monoclinic HfO2 (No. 14), Na on the Hf site, M_tot = 1 μ_B at q = 0, M_tot = 0 μ_B at q = -1, metastable state at q = 0
functional: HISS
remark: the host also self-traps holes; from an extrapolated curve; such barriers missed their lab check, and real ones can be far lower
classical capture barrier from the configuration-coordinate curves (hole capture at charge -1): 0.00 eV